Within HSE, a Cl substitutional on O paired with a N substitutional on O in β-Ga2O3 (in its lowest form at each charge) (remark: the pair may not be bound; not checked against measurements) is found to have a charge-state +2 relaxation volume, Fermi level pinned to the valence band edge of 14.5 Å3, a relaxation volume of the defect with charge +2, electron chemical potential at the CBM of 29.3 Å3, a rate of change of the formation energy with equibiaxial tensile strain in (001), charge +2, Fermi level at the top of the valence band of -302 meV/% and a strain derivative of the defect formation energy under uniaxial tension along [100], charge state +2, Fermi level at the VBM of -108 meV/%.

Within DD-r2SCAN, a P substitutional on Si in HfSiO4 (space group I41/amd) (in its lowest form at each charge) (remark: not checked against measurements) is found to have a charge-state -1 relaxation volume, Fermi level pinned to the valence band edge of 4.6 Å3, a relaxation volume of the defect with charge -1, electron chemical potential at the CBM of 0.8 Å3, a rate of change of the formation energy with equibiaxial tensile strain in (001), charge -1, Fermi level at the top of the valence band of -18 meV/%, a strain derivative of the defect formation energy for uniaxial stress along [100] (tensile strain positive), charge state -1, E_F at the VBM, minimum over defect orientations of -14 meV/% and an upper limit over orientations of the formation energy vs. tensile strain slope, uniaxial stress along [100], charge -1, Fermi energy at the valence band edge of -3 meV/%.

Ti on Ni's site in Ni2Si (space group Pnma) (the 4c Ni site whose nearest neighbor is Si at 2.29 Å) was studied in r²SCAN, where its Ω_rel (supercell size: 192 sites) equals 7.6 Å3, its d_min(defect–Si) equals 2.46 Å, its Ti defect-atom offset from the site center, Δr equals 0.14 Å and its Q_Bader(Ti), defect atom equals 1.32 e.

A Ti substitutional on Hf paired with a native O interstitial in monoclinic HfO2 (space group P21/c) (in its lowest form at each charge) was studied in HSE (remark: not checked against measurements), where its relaxation volume in charge state 0 equals -3.3 Å3, its biaxial strain coefficient of the formation energy, (001) plane, tensile strain positive, charge state q = 0 equals 84 meV/% and its dE_f/dε (uniaxial stress ∥ [100], tensile ε > 0, q = 0) equals 64 meV/%.

Interstitial Ti in 4H-SiC (in its lowest form at each charge) was studied in r²SCAN (remark: not checked against measurements), where its charge-state +1 relaxation volume, Fermi level pinned to the valence band edge equals 12.8 Å3, its relaxation volume of the defect with charge +1, electron chemical potential at the CBM equals 13.1 Å3, its rate of change of the formation energy with equibiaxial tensile strain in (001), charge +1, Fermi level at the top of the valence band equals -456 meV/% and its strain derivative of the defect formation energy under uniaxial tension along [100], charge state +1, Fermi level at the VBM equals -182 meV/%.

A P substitutional on N paired with a N vacancy in β-Si3N4 (in the lowest form on its migration path) was studied in GGA-PBEsol (remark: a rival form or path lies close; not checked against measurements), where its charge-state +1 relaxation volume, Fermi level pinned to the valence band edge equals 7.8 Å3 and its relaxation volume of the defect with charge +1, electron chemical potential at the CBM equals 9.9 Å3.

Interstitial N in anatase TiO2 (space group I41/amd) (in the lowest form on its migration path) was studied in r²SCAN (remark: not checked against measurements), where its charge-state +3 relaxation volume, Fermi level pinned to the valence band edge equals 13.9 Å3 and its relaxation volume of the defect with charge +3, electron chemical potential at the CBM equals 12.3 Å3.

Within HSE, N on O's site in rhombohedral LaAlO3 (space group R-3c) (in its lowest form at each charge) (remark: rough, as the host's stress is far from linear; not checked against measurements) is found to have a charge-state -1 relaxation volume, Fermi level pinned to the valence band edge of 2.9 Å3, a relaxation volume of the defect with charge -1, electron chemical potential at the CBM of 4.4 Å3, a rate of change of the formation energy with equibiaxial tensile strain in (001), charge -1, Fermi level at the top of the valence band of -46 meV/%, a strain derivative of the defect formation energy for uniaxial stress along [100] (tensile strain positive), charge state -1, E_F at the VBM, minimum over defect orientations of -32 meV/% and an upper limit over orientations of the formation energy vs. tensile strain slope, uniaxial stress along [100], charge -1, Fermi energy at the valence band edge of 34 meV/%.

An In substitutional in diamond cubic Si (in its lowest form at each charge) was studied in HSE, where its charge-state -1 relaxation volume, Fermi level pinned to the valence band edge equals 11.6 Å3, its relaxation volume of the defect with charge -1, electron chemical potential at the CBM equals 14.5 Å3, its rate of change of the formation energy with equibiaxial tensile strain in (001), charge -1, Fermi level at the top of the valence band equals -89 meV/% and its strain derivative of the defect formation energy under uniaxial tension along [110], charge state -1, Fermi level at the VBM equals -42 meV/%.

Off-center N_Al in AlHf (space group Cmcm) was studied in r²SCAN, where its Ω_rel (supercell size: 192 sites) equals -3.6 Å3, its d_min(defect–Hf) equals 2.08 Å and its N defect-atom offset from the site center, Δr equals 1.11 Å.

H bound to the Ta vacancy in TaN (space group P-6m2) (H next to 2 Ta and 4 N) was studied in r²SCAN (remark: rough, from a coarse k-mesh), where its Ω_rel equals -2.7 Å3.

Within HSE, an O substitutional on N paired with a N vacancy in wurtzite GaN (in its lowest form at each charge) (remark: the pair may not be bound; not checked against measurements) is found to have a charge-state +2 relaxation volume, Fermi level pinned to the valence band edge of 0.8 Å3, a relaxation volume of the defect with charge +2, electron chemical potential at the CBM of 13.0 Å3, a rate of change of the formation energy with equibiaxial tensile strain in (001), charge +2, Fermi level at the top of the valence band of -63 meV/%, a strain derivative of the defect formation energy for uniaxial stress along [100] (tensile strain positive), charge state +2, E_F at the VBM, minimum over defect orientations of -30 meV/% and an upper limit over orientations of the formation energy vs. tensile strain slope, uniaxial stress along [100], charge +2, Fermi energy at the valence band edge of -7 meV/%.

Ge on Zr's site next to interstitial O in monoclinic ZrO2 (space group P21/c) (in its lowest form at each charge) was studied in HSE (remark: not checked against measurements), where its relaxation volume in charge state 0 equals 7.4 Å3, its biaxial strain coefficient of the formation energy, (001) plane, tensile strain positive, charge state q = 0 equals -9 meV/% and its dE_f/dε (uniaxial stress ∥ [100], tensile ε > 0, q = 0) equals 25 meV/%.

Within r²SCAN, interstitial F in Al3Ti (space group I4/mmm) (most stable site, F next to 2 Al and 1 Ti) (remark: rough, from a coarse k-mesh) is found to have an Ω_rel of 11.8 Å3.

A Si substitutional on Ga paired with a Ga vacancy in CuAu-I ordered GaInAs2 (an ordered alloy, in its lowest form at each charge) was studied in DD-r2SCAN (remark: not checked against measurements), where its charge-state -1 relaxation volume, Fermi level pinned to the valence band edge equals -15.6 Å3, its relaxation volume of the defect with charge -1, electron chemical potential at the CBM equals -31.6 Å3, its rate of change of the formation energy with equibiaxial tensile strain in (001), charge -1, Fermi level at the top of the valence band equals 44 meV/%, its min ∂E_form/∂ε for uniaxial stress along tetragonal [100], tension positive, minimum taken over orientations, charge state q = -1, ε_F = VBM equals 18 meV/% and its formation energy change per unit tensile strain under uniaxial stress along [100] (tetragonal axes), highest value over orientations, q = -1, E_F at the valence band maximum equals 25 meV/%.

A Zn substitutional on Si in alpha-quartz SiO2 (space group P3221) (in its lowest form at each charge) was studied in DD-r2SCAN (remark: not checked against measurements), where its charge-state -2 relaxation volume, Fermi level pinned to the valence band edge equals 12.2 Å3, its relaxation volume of the defect with charge -2, electron chemical potential at the CBM equals -29.2 Å3, its rate of change of the formation energy with equibiaxial tensile strain in (001), charge -2, Fermi level at the top of the valence band equals -69 meV/%, its strain derivative of the defect formation energy for uniaxial stress along [100] (tensile strain positive), charge state -2, E_F at the VBM, minimum over defect orientations equals -43 meV/% and its upper limit over orientations of the formation energy vs. tensile strain slope, uniaxial stress along [100], charge -2, Fermi energy at the valence band edge equals -3 meV/%.